First-principles data

| Crystal | Space group | Functional | Result |
|---|---|---|---|
| LiGe$_{2}$N$_{3}$ | Cmc2$_{1}$ | r2SCAN, averaged at 300 K | direction-averaged hole mass 2.27 mₑ |
| Hg2WO4 | C2/c | r2SCAN+D4, averaged at 300 K | direction-averaged hole mass 0.71 mₑ |
| NaScIn$_{2}$Cl$_{6}$ | Fm-3m | r2SCAN+rVV10, averaged at 300 K | direction-averaged hole mass 1.00 mₑ |
| Cu3AsS4 | Pmn21 | a calculation of effective masses (r2SCAN on HSE06's structure, without spin-orbit coupling) | direction-averaged hole mass 1.08 mₑ; conduction-band density of states effective mass 0.17 mₑ; effective electron mass m$_{n}$* in the direction of lowest mass 0.18 mₑ; largest principal value of the conduction-band effective mass tensor 0.21 mₑ; CB to CB+1 separation ΔE at the CBM k-point 0.42 eV; hole density-of-states effective mass 1.25 mₑ |
| SbTeI | F-43m | r2SCAN+rVV10, averaged at 300 K | direction-averaged hole mass 2.28 mₑ |
| rock-salt AgCl | Fm-3m | r2SCAN, averaged at 300 K | direction-averaged hole mass 0.81 mₑ |
| NaFeSe2 | C2/c | r2SCAN+rVV10, averaged at 300 K | direction-averaged hole mass 1.89 mₑ |
| MgWN2 | P63/mmc | r2SCAN, averaged at 300 K | direction-averaged hole mass 0.39 mₑ |
| NaNbS$_{3}$ | Pna2$_{1}$ | r2SCAN+rVV10, averaged at 300 K | direction-averaged hole mass 1.03 mₑ |
| LiAs | P212121 | r2SCAN, averaged at 300 K | direction-averaged hole mass 0.72 mₑ |
| BaO | P6$_{3}$/mmc | r2SCAN, averaged at 300 K | direction-averaged hole mass 1.46 mₑ |
| MnS | P6$_{3}$/mmc | r2SCAN, averaged at 300 K | direction-averaged hole mass 0.46 mₑ |